Crystal; Space group; Method; Remark; ΔH_mix relative to In2GeSTe2 (I4mm) and In2SiSTe2 (I4mm) [meV per atom]
orthorhombic GeIn4S2SiTe4; Amm2, No. 38; WC; doubtful: it includes the strain energy of another functional's geometry; -0.806